DFT results

Calculations on the (10-10) surface plane of D019 trititanium aluminide with DFT-r2SCAN yield a work function of 3.48 eV.